With r2SCAN+rVV10, we obtain for tetragonal Cl$_{3}$CsSr a formation enthalpy of -2.69 eV atom⁻¹. Calculations on BaSe$_{4}$TaTl (space group P2$_{1}$/m) with r2SCAN+rVV10 yield a formation enthalpy of -1.24 eV atom⁻¹. Calculations on Be$_{4}$TcTi (space group F$\bar{4}$3m) with r2SCAN yield a formation enthalpy of -0.44 eV atom⁻¹. Calculations on Ba$_{5}$BiO$_{2}$Sb (space group P4/mmm) with r2SCAN+rVV10 yield a formation enthalpy of -1.96 eV atom⁻¹. With r2SCAN+rVV10, we obtain for CuNb$_{2}$Te$_{4}$ (space group P3m1) a formation enthalpy of -0.42 eV atom⁻¹. With r2SCAN, we obtain for cubic pyrochlore Bi$_{2}$O$_{7}$Ti$_{2}$ a formation enthalpy of -2.38 eV atom⁻¹. Calculations on In$_{2}$Sc$_{2}$Zn$_{15}$ (space group R$\bar{3}$m) with r2SCAN yield a formation enthalpy of -0.17 eV atom⁻¹. With r2SCAN, we obtain for Ga$_{4}$InLa$_{2}$Zn$_{3}$ (space group P$\bar{4}$m2) a formation enthalpy of -0.56 eV atom⁻¹. Calculations on IrNiSi$_{2}$Y (space group I$\bar{4}$m2) with r2SCAN yield a formation enthalpy of -0.99 eV atom⁻¹. Calculations on CaGaIO6 (space group P-31c) with r2SCAN yield a formation enthalpy of -1.61 eV atom⁻¹. Calculations on Ni$_{7}$PtSi$_{8}$ (space group P$\bar{1}$) with r2SCAN yield a formation enthalpy of -0.50 eV atom⁻¹. Calculations on CuS$_{3}$ScSr (space group Cmcm) with r2SCAN yield a formation enthalpy of -1.86 eV atom⁻¹.